First-principles data

AlOCl in Pmmn, at 300 K; r²SCAN+rVV10; κ_ph: 21 W/mK; isotope-pure lattice thermal conductivity (LTC): 21 W/mK; lattice thermal conductivity κ_L for 100 nm grains: 10 W/mK; phonon thermal diffusivity: 9.7 mm²/s; volumetric heat capacity at constant volume: 2.12 MJ/(m³ K); heat-capacity-weighted anharmonic phonon linewidth as a percentage of frequency: 1.8